compound	system	theory	remark	result
bare W(110) slab	(tert-butylimido)tris(dimethylamido)tantalum adsorbed on a full inhibitor layer of (dimethylamino)trimethylsilane (bound by SiMe3(NMe2) → SiC5H14N* + ½ H2; 2.0 per nm²), supercell area 1.48 nm², p_gas = 10 Pa	transition-state theory on rev-vdW-DF2//r2SCAN+rVV10	not checked against measurements; with estimated vibrations	log10(equilibrium coverage) of the molecularly adsorbed species at 250 °C, as a fraction of sites and with reactions neglected -10.7
bare Mo(110) slab	bis(tert-butylimido)bis(dimethylamido)molybdenum adsorbed, supercell area 1.54 nm², p_gas = 10 Pa	transition-state theory on optB88-vdW//r2SCAN+rVV10	not checked against measurements	log10(equilibrium coverage) of the molecularly adsorbed species at 250 °C, as a fraction of sites and with reactions neglected 0.0
a-TiO2 with an OH site density of 4.1 sites/nm²	MoCl5 adsorbed on a full inhibitor layer of butylphosphonic acid (bound by BuPO3H2 + OH* → PC4H10O3* + H2O; 3.4 per nm²), supercell area 1.46 nm², p_gas = 10 Pa	transition-state theory on rev-vdW-DF2//r2SCAN+rVV10	not checked against measurements; one patch of a glass that a learned potential made; with estimated vibrations	log10(equilibrium coverage) of the molecularly adsorbed species at 400 °C, as a fraction of sites and with reactions neglected -8.4
a-Al2O3 with an OH site density of 7.2 sites/nm²	CF3C2H4SH adsorbed, supercell area 1.11 nm², p_gas = 10 Pa	transition-state theory on HSE06-D3(BJ)//r2SCAN+rVV10	not checked against measurements; one patch of a glass that a learned potential made; the slab has a lower form	log10(equilibrium coverage) of the molecularly adsorbed species at 250 °C, as a fraction of sites and with reactions neglected -5.4
clean TiN (100) facet	dicarbonyl(methylcyclopentadienyl)(nitrosyl)molybdenum adsorbed on a full inhibitor layer of bis(dimethylamino)dimethylsilane (bound by SiMe2(NMe2)2 → SiC4H12N* + C2H6N*; 1.1 per nm²), supercell area 1.78 nm², p_gas = 10 Pa	transition-state theory on optB88-vdW//r2SCAN+rVV10	not checked against measurements; it binds more strongly between the inhibitors; with estimated vibrations	log10(equilibrium coverage) of the molecularly adsorbed species at 250 °C, as a fraction of sites and with reactions neglected -3.2
bare Cu(111) slab	tetrakis(dimethylamido)zirconium adsorbed on a full inhibitor layer of acetic acid (bound by AcOH → C2H3O2* + ½ H2; 6.7 per nm²), less one molecule per cell,, supercell area 1.48 nm², p_gas = 10 Pa	transition-state theory on optB88-vdW//r2SCAN+rVV10	not checked against measurements; with estimated vibrations	log10(equilibrium coverage) of the molecularly adsorbed species at 250 °C, as a fraction of sites and with reactions neglected -6.4
hydroxylated m-ZrO2(-111) with 4.5 bridging OH/nm²	HfCl4 adsorbed on a full inhibitor layer of butanal (bound by butanal + H* → C4H9O*; 3.0 per nm²), less one molecule per cell,, supercell area 1.33 nm², p_gas = 10 Pa	transition-state theory on ωB97M-V//r2SCAN+rVV10	not checked against measurements; with estimated vibrations	log10(equilibrium coverage) of the molecularly adsorbed species at 250 °C, as a fraction of sites and with reactions neglected 0.0
a-Si3N4 with 4.3 NH2/nm² and 4.3 NH/nm²	HfCl4 adsorbed on a full inhibitor layer of butyltrihydroxysilane (bound by Si(nBu)(OH)3 + NH2* → SiC4H11O3* + NH3; 3.4 per nm²), supercell area 1.16 nm², p_gas = 10 Pa	transition-state theory on optB88-vdW//r2SCAN+rVV10	not checked against measurements; it binds more strongly between the inhibitors; one patch of a glass that a learned potential made; rates may be too high at low temperature; the slab has a lower form; with estimated vibrations	log10(equilibrium coverage) of the molecularly adsorbed species at 250 °C, as a fraction of sites and with reactions neglected -4.8
bare Ru(0001)	HfCl4 adsorbed on a full inhibitor layer of butylphosphonic acid (bound by BuPO3H2 → PC4H10O3* + ½ H2; 5.7 per nm²), less one molecule per cell,, 1.57 nm² cell, gas at 10 Pa	transition-state theory on r2SCAN+rVV10	not checked against measurements; the reference layer relaxed to a lower form; with estimated vibrations	log10(equilibrium coverage) of the molecularly adsorbed species at 250 °C, as a fraction of sites and with reactions neglected -10.2
clean RuO2 (110) facet	H2 adsorbed, supercell area 1.18 nm², p_gas = 10 Pa	transition-state theory on optB88-vdW//r2SCAN+rVV10	not checked against measurements; its electronic state is in doubt; r2SCAN+rVV10's magnetism here may be an artefact	log10(equilibrium coverage) of the molecularly adsorbed species at 250 °C, as a fraction of sites and with reactions neglected -6.3
Si(100)-(2×1), with one OH and one H on each dimer, and every OH on the same side of the row	(dimethylamino)trimethylsilane adsorbed, 1.18 nm² cell, gas at 10 Pa	transition-state theory on rev-vdW-DF2//r2SCAN+rVV10	not checked against measurements	log10(equilibrium coverage) of the molecularly adsorbed species at 250 °C, as a fraction of sites and with reactions neglected -6.6
Cu2O(100) with 5.6 bridging OH/nm² (model of native copper oxide)	bis(tert-butylimido)bis(dimethylamido)molybdenum adsorbed, supercell area 1.43 nm², p_gas = 10 Pa	transition-state theory on optB88-vdW//r2SCAN+rVV10	not checked against measurements	log10(equilibrium coverage) of the molecularly adsorbed species at 250 °C, as a fraction of sites and with reactions neglected -4.3
a-SiO2 with an OH site density of 4.1 sites/nm²	trichloro(cyclopentadienyl)hafnium adsorbed on a full inhibitor layer of (dimethylamino)trimethylsilane (bound by SiMe3(NMe2) + H* → SiC3H9* + C2H7N; 2.8 per nm²), less one molecule per cell,, supercell area 1.45 nm², p_gas = 10 Pa	transition-state theory on optB88-vdW//r2SCAN+rVV10	not checked against measurements; one patch of a glass that a learned potential made; the slab has a lower form; with estimated vibrations	log10(equilibrium coverage) of the molecularly adsorbed species at 250 °C, as a fraction of sites and with reactions neglected -5.5
amorphous HfO2 with 6.7 OH per nm²	tetrakis(ethylmethylamido)hafnium adsorbed on a full inhibitor layer of bis(dimethylamino)dimethylsilane (bound by SiMe2(NMe2)2 + H* → SiC4H12N* + C2H7N; 1.7 per nm²), 1.19 nm² cell, gas at 10 Pa	transition-state theory on r2SCAN+rVV10	not checked against measurements; one patch of a glass that a learned potential made; with estimated vibrations	log10(equilibrium coverage) of the molecularly adsorbed species at 250 °C, as a fraction of sites and with reactions neglected -7.6
a-Ta2O5 with an OH site density of 4.7 sites/nm²	MoO2Cl2 adsorbed on a full inhibitor layer of trimethoxy(propyl)silane (bound by Si(nPr)(OMe)3 + H* → SiC5H13O2* + CH4O; 1.6 per nm²), less one molecule per cell,, supercell area 1.27 nm², p_gas = 10 Pa	transition-state theory on rev-vdW-DF2//r2SCAN+rVV10	not checked against measurements; one patch of a glass that a learned potential made; the slab has a lower form; with estimated vibrations	log10(equilibrium coverage) of the molecularly adsorbed species at 400 °C, as a fraction of sites and with reactions neglected -6.5
a-Si2N2O surface with 1.7 NH2 nm⁻², 3.4 OH nm⁻² and 3.4 NH nm⁻²	RuO4 adsorbed, supercell area 1.18 nm², p_gas = 10 Pa	transition-state theory on rev-vdW-DF2//r2SCAN+rVV10	not checked against measurements; an electron probably moves on adsorption; one patch of a glass that a learned potential made; the slab has a lower form	log10(equilibrium coverage) of the molecularly adsorbed species at 250 °C, as a fraction of sites and with reactions neglected -8.1